At the HSE06 on r²SCAN geometries level, a Ga atom (bonded to 4 O; 3.30 Å from the defect) at an O vacancy holding two H (charge +2; as one H on metal and a hydroxyl; the missing O was bonded to 1 In, 1 Ga and 2 Zn; nearest metals Ga at 1.8 Å, In at 2.1 Å, Zn at 2.4 Å, Zn at 2.5 Å and In at 3.5 Å) in amorphous InGaZnO₄ cooled from the melt at 270 K/ps (remark: such values missed their lab check; a learned potential made the glass; the sign means little, as η is near 1) shows a ⁷¹Ga C_Q of -7.1 MHz.